Formula; System; Functional; Remark; Result
a Si vacancy with added 2 H near the interface of amorphous SiO2 on amorphous InGaZnO4; 1.8 Å into the amorphous SiO2 from interface 1; HSE06; "one site in one model; includes a wider rearrangement of the stack; an unsure charge correction; this method missed its lab check"; transition level above valence band of amorphous InGaZnO4 (0/-2) 1.79 eV
vacant O site with NH introduced, near the interface of amorphous Al2O3 on amorphous InGaZnO4; 0.7 Å into the amorphous InGaZnO4 from interface 2; HISS; "one site in one model; the passivant doesn't stay bonded at the defect; includes a wider rearrangement of the stack; an unsure charge correction; the same calculation in HSE06 missed its lab check"; transition level above valence band of amorphous InGaZnO4 (+6/+2) 1.43 eV